Calculated properties

α-cristobalite SiO2(101) with 4.9 single silanols per nm², reaction Al-O-H* + GaMe3 → Al-O-GaMe2* + CH4 (next cycle's ligand exchange; following O-H* + AlMe3 → O-AlMe2* + CH4 and then O-AlMe2* + H2O → O-AlMe(OH)* + CH4 and then O-AlMe(OH)* + H2O → O-Al(OH)2* + CH4; the grafted Al is bonded to one O and one OH of the surface), 1.63 nm² cell
functional: HSE06-D3(BJ)//r2SCAN+rVV10
remark: the reference surface relaxed to a lower form; the starting fragment isn't quite the equation's
lowest unoccupied level of the slab (after the step, with any gaseous product gone, relative to vacuum): -1.07 eV

Zn and Ti co-doped wurtzite AlN (8.33% and 8.33% of cation sites, respectively), (0001) film at -2% biaxial strain, one quasi-random Al40Zn4Ti4N48 cell, uniform polarization reversal through the layered hexagonal structure
functional: DFT (LDA)
remark: not checked against measurements
switching barrier: 483.5 meV per formula unit
energy of the reversed state relative to the start, with the dopants left in place: 3.8 meV per formula unit
spontaneous polarization (half the charge switched along c): 142.4 μC/cm²

N2 adsorption complex on clean Ni(111), coverage 1.20 per nm², intact
functional: rev-vdW-DF2
remark: the same calculation in r2SCAN+rVV10 missed its lab check
adsorption energy (negative if bound): -0.53 eV

a regular Si-Si bond near the interface of SiO2 on Si0.5Ge0.5(001) strained to Si, 1.6 Å into the Si0.5Ge0.5 from interface 1, total charge 0, reaction: Si-Si + NH3 → Si-NH2 + H-Si
functional: r2SCAN+rVV10
remark: one path at one site in one model; an end point may not be fully relaxed; not checked against measurements
energy of the transition state relative to the neutral site alone and NH3 in the gas: 2.49 eV
energy of the final state relative to the neutral site alone and NH3 in the gas: 0.79 eV

amorphous In-Zn mixed oxide with a molar In-to-Zn ratio of 1:2, O atom (neighbours Zn at 2.01 Å (which has 4 O), Zn at 2.03 Å (4 O), In at 2.21 Å (6 O), In at 2.23 Å (5 O)), defect-free, quenched sample 2, 1 eV broadening, energy scale calibrated to ZnO's measured peak
functional: r2SCAN with half a core hole
remark: not checked against measurements; a learned potential made the glass
peak cross-section of the O K-edge absorption (1st of 4 peaks): 1.06 Mb
peak cross-section of the O K-edge absorption (2nd of 4 peaks): 0.77 Mb
peak cross-section of the O K-edge absorption (3rd of 4 peaks): 0.56 Mb
peak cross-section of the O K-edge absorption (4th of 4 peaks): 0.52 Mb

VSi2 (P6_222), bound S–vacancy pair, with the vacancy on the V site,, S next to 6 Si and 1 V, including the vacancy's formation, S taken from S2 gas, removed V referred to the pure element
functional: PBEsol on rescaled r2SCAN geometries
remark: not checked against measurements
solution energy (without zero-point energy): 3.67 eV
solution energy (with zero-point energy from r2SCAN): 3.70 eV

zincblende GaP, Mg–Cd complex (Mg_Ga–Cd_Ga), in its lowest form at each charge
functional: DD-r2SCAN
remark: the pair may not be bound; not checked against measurements
transition level above valence band (-1/-2): 0.55 eV
pressure coefficient of the transition level's height above the valence band (-1/-2): 3 meV/GPa
pressure coefficient of the transition level's depth below the conduction band (-1/-2): -21 meV/GPa

Al/Al(111), single adatom at an A-type step with alternating Al and W edge atoms
functional: RPBE
remark: the adatom is metastable, as it's lower once it enters or rearranges the surface; probably depends on the cell's size; the added element's arrangement is assumed
energy at the step's foot relative to the terrace: -1.112 eV

H/Si0.5Ge0.5(100)-(2×1) with two H per dimer, one on each atom, C atom (in C4H12NSi; bonded to 2 H, N and C; one of 2 alike) of the adsorbed product of the step Si-H* + SiH2(NEt2)2 → Si-SiH2(NEt2)* + HNEt2, coverage 0.82 per nm²
functional: HSE06 ΔSCF on r2SCAN+rVV10 geometries
remark: not checked against measurements; one random arrangement of the alloy; the product may have lower forms
core-level C 1s binding-energy shift (relative to C bonded to 2 H, N and C in gaseous SiH2(NEt2)2): -0.69 eV

4H-SiC, Si-site Tc (Tc_Si), 4H polytype, charge 0, spin 1/2, on the quasi-cubic site of Si, about C1 symmetry, nucleus: Si with 4 C at 1.88 to 1.90 Å, 3.04 Å from the atom with the most spin
functional: r2SCAN on HSE06 geometries
net spin on the atom (in its Voronoi cell): 0.008 electrons

a-InGaZnO (In:Ga:Zn = 2:3:1), O atom (neighbours Ga at 1.83 Å (which has 4 O), Ga at 1.87 Å (4 O), In at 2.20 Å (6 O); 3.54 Å from the defect) at interstitial H (charge -1; as H on metal; nearest metals Zn at 1.6 Å, Zn at 1.8 Å, In at 2.6 Å, Ga at 3.1 Å and Ga at 3.4 Å)
functional: LAK ΔSCF on r2SCAN geometries
remark: not checked against measurements; a learned potential made the glass; usually not the lowest form at this charge; includes a lasting rearrangement of the glass; without the cell's charged background, about 0.2 eV higher per unit of positive charge
core-level O 1s binding-energy shift (relative to its element's mean in the defect-free film): 0.40 eV

bare Ta(110), surface Ta atom (bonded to 10 Ta, and to B of the adsorbate; level with the adsorbate-free surface's top heavy atom; Ta-Ta 2.80 to 3.33 Å, Ta-adsorbate B 2.72 Å) beside reacted BCl3 (split into BCl (on Ta) and 2 × Cl (on Ta)), coverage 0.81 per nm²
functional: RPBE ΔSCF on r2SCAN+rVV10 geometries
remark: its lab check passed, but had no case like this; other products may be lower
core-level Ta 4f7/2 binding energy (from the Fermi level, calibrated to one measured line): 21.99 eV
core-level Ta 4f7/2 binding-energy shift (relative to the substrate's own line): 0.43 eV